DFT results

[DFT (PBEsol)] Li3InCo2O6 (space group C2/m) (remark: doubtful): εs = 29.2
[DFT (PBEsol)] Ba4TeS3 (space group Pm-3m): εs = 18.9
[DFT (PBEsol)] ordered CuI0.5Cl0.5 (space group P-4m2, #115) (remark: doubtful: differences from other cells or methods may come from unequal k-meshes, smearings or other settings): εs = 8.4
[DFT (PBEsol)] Zr2GeSi3O12 (space group P2, #3): εs = 6.3
[DFT (PBEsol)] Ga2AlInS6 (space group R3, #146) (remark: doubtful): εs = 21.7
[r2SCAN meta-GGA] ordered Na0.25Li0.75F (space group Pm-3m, #221): εs = 19.4
[DFT (PBEsol)] ordered AlP0.2As0.8 (space group I-4, #82): εs = 11.3
[DFT (PBE)] In2AlGaO6 (space group R3, #146): εs = 14.8
[DFT (PBE)] SiGe5N8 (space group R-3m): εs = 15.5
[DFT (PBE)] BaSrHfTiO6 (space group F-43m, #216): εs = 136.8
[DFT (PBEsol)] HfZrGe2O8 (space group P2): εs = 14.6
[DFT (PBEsol)] Mg2TiGeO6 (space group R3, #146): εs = 15.2